## PbZnSnSe4 in I-4
r²SCAN results
me*: 0.54 m_0